With DFT (LDA), we obtain for Zn2HgCdS4 (space group I-42m, #121) (remark: doubtful: it includes the strain energy of another functional's geometry) an enthalpy of formation of -0.67 eV atom⁻¹. With DFT-r2SCAN, we obtain for RbIBr2 (space group R-3m) an enthalpy of formation of -1.19 eV atom⁻¹. With DFT-PBEsol, we obtain for MnPdHf (space group I4mm, #107) an enthalpy of formation of -0.28 eV atom⁻¹. With DFT-PBEsol, we obtain for BiSnAg2Au2 (space group Cmcm, #63) an enthalpy of formation of -0.08 eV atom⁻¹. With PBEsol+D3, we obtain for CdZn5O6 (space group P3m1) (remark: doubtful: it includes the strain energy of another functional's geometry) an enthalpy of formation of -1.38 eV atom⁻¹. With r2SCAN+rVV10, we obtain for TiMo2NbTe8 (space group Pmm2) an enthalpy of formation of -0.43 eV atom⁻¹. Calculations on Lu2AsTe (space group P3m1, #156) with DFT-HSE06 (remark: doubtful: it includes the strain energy of another functional's geometry) yield an enthalpy of formation of -1.55 eV atom⁻¹. Calculations on SnSiC4N8 (space group P-43m) with TM yield an enthalpy of formation of 0.12 eV atom⁻¹.